Q: What does ωB97X-D3(BJ) give for gaseous Co(CO)2(NO)(py) (name: dicarbonyl(nitrosyl)(pyridine)cobalt)?
A: The N-Co-N angle is 111 degrees.